Formula  Functional  Remark  W$_{sep}$ [J m-2]
I4/mmm In(110) on Pnma CaH2(100)  r2SCAN+rVV10  this method failed a lab check: work of separation  0.510
SrPd$_{2}$(110)/CaZrO$_{3}$(100)  r2SCAN+rVV10  this method failed a lab check: work of separation  1.50